DFT results

With DFT-HSE06, we obtain for CdInAlTe₄ (I4̄) (using the ZnInAlTe₄ cell parameters) a theoretical minimum direct energy gap of 2.079 eV. Calculations on AgSc₄Zr (P4/mmm) with DFT-HSE06 yield a theoretical energy band gap of 0.0 eV.